Simulation summary

underdense amorphous InGaZnO$_{4}$ of density 5.24 g/cm³, Ga atom (with a share of the trapped electrons; neighbours O at 1.86, 1.89 and 1.97 Å; nearest metal Zn at 2.49 Å; 1.37 Å from the defect) at an O vacancy (charge 0; the missing O was bonded to 1 In, 1 Ga and 1 Zn; nearest metals Ga at 1.4 Å, Zn at 1.8 Å, In at 2.2 Å, Zn at 3.0 Å and In at 3.5 Å)
functional: r²SCAN ΔSCF
remark: not checked against measurements; a learned potential made the glass
Ga 2p BE shift vs. mean Ga BE of the defect-free film: -0.61 eV